Computed values

Within r2SCAN ΔSCF on r2SCAN+rVV10 geometries, a C atom (in C5H7O2; bonded to H and 2 C) of reacted acetylacetone (enol) (split into C5H7O2 (on Hf) and H (on O)) on hydroxylated m-HfO2(-111) with 2.3 terminal OH, 2.3 bridging OH and 2.3 H2O per nm² (coverage 0.76 per nm²) (remark: its lab check passed, but had no case like this; other products may be lower) is found to have a core-level C 1s binding energy (from the vacuum level of the adsorbate-free surface, calibrated to one measured line) of 289.01 eV.